Zr₆CoSi₂ [P6̄2m]
functional: r2SCAN
N_4d(EF) of Zr in states/(eV·Zr atom): 1.25
N_3d(EF) of Co in states/(eV·Co atom): 1.00
N_3p(EF) of Si in states/(eV·Si atom): 0.28